Simulation summary

O vacancy in a-InGaZnO$_4$ (quench rate 3 K/ps), N = 168 atoms, sample 4 | HSE06 (relaxed in HSE06) + transition-state theory with r²SCAN prefactors (remark: a learned potential made the glass; not checked against measurements) | log₁₀(D / cm² s⁻¹) at 300 °C for E$_F$ = E$_{CBM}$, including trapping at q = 0: -19.0
amorphous SiO$_2$ with 4.1 OH/nm², band of the Si-O stretch of OH bonded to Si (mixed with the bend of OH bonded to Si; the higher in wavenumber of 2 such; one mode per cell) at the reacting site after the step O-H* + SiMe3Cl → O-SiMe3* + HCl, slab model with a cell area of 1.5 nm² | PBEsol (remark: one small patch, and a learned potential made the glass; the product may have lower forms) | average length of the stretching bonds: 1.603 Å
reaction (CH$_3$)$_3$CNH$_2$* + O* → CH$_3$C(CH$_2$)(CH$_3$)NH$_2$* + OH* on the Mo(110) surface | RPBE//rev-vdW-DF2 (remark: not checked against measurements) | ΔE of reaction with adsorbates at infinite separation: 0.86 eV
fluorinated monoclinic HfO$_2$($\bar{1}$11) at a coverage of 18.3 F nm⁻², one impact of a neutral 5 eV Cl atom, incident along the normal, on a line that passes 1.14 Å from F 1.0 Å above the top and 1.30 Å from Hf 0.5 Å below the top, slab at 0 K | r2SCAN (remark: not checked against measurements; one trajectory, not a mean; too near zero to tell its sign) | post-impact energy of the relaxed slab and all species leaving it, kinetic energy excluded, with respect to the original slab and the isolated projectile: 0.06 eV
Si(100)-(2×1):Cl with Cl–Si–Si–Cl dimers, C atom (in C6H10; bonded to 2 C, and to Si of the surface) of reacted 3-hexyne (turned into C6H10Cl (with Cl from the slab, on Si)), θ = 0.85 nm⁻² | r²SCAN+rVV10 (remark: other products may be lower) | shortest C–C bond: 1.34 Å | length of the longest carbon–carbon bond: 1.52 Å | adsorbate–substrate bond distance d(C–Si): 1.88 Å | height above the topmost non-hydrogen atom of the adsorbate-free surface: 0.0 Å